(Sr, Nb) co-doped monoclinic ZrO2 (P21/c) with 6.25% Sr and 12.5% Nb on the cation sites (zero stress, one Zr26Nb4Sr2O64 special quasirandom structure (SQS)) was studied in r2SCAN+rVV10, where its monoclinic cell angle equals 98.9 deg and its V per cation equals 35.18 Å³.
Within r2SCAN+rVV10, (Ca, Ta) co-doped monoclinic Hf0.5Zr0.5O2 (P21/c) with 3.12% Ca and 6.25% Ta on the cation sites (zero stress, one Zr15Hf14Ta2CaO64 special quasirandom structure (SQS)) is found to have a monoclinic cell angle of 99.1 deg and a V per cation of 34.58 Å³.
(Ca, Nb) co-doped monoclinic ZrO2 (P21/c) with 6.25% Ca and 12.5% Nb on the cation sites (zero stress, one Zr26Nb4Ca2O64 special quasirandom structure (SQS)) was studied in r2SCAN+rVV10, where its monoclinic cell angle equals 99.1 deg and its V per cation equals 34.87 Å³.
(Sr, W) co-doped monoclinic ZrO2 (P21/c) with 6.25% Sr and 6.25% W on the cation sites (zero stress, one Zr28Sr2W2O64 special quasirandom structure (SQS)) was studied in r2SCAN+rVV10, where its monoclinic cell angle equals 98.8 deg and its V per cation equals 35.35 Å³.
monoclinic (P21/c) HfO2 with Se on 1.56% of the anion sites (Hf32O63Se cell at its equilibrium lattice parameters) was studied in r2SCAN+rVV10, where its monoclinic cell angle equals 99.1 deg and its V per cation equals 34.44 Å³.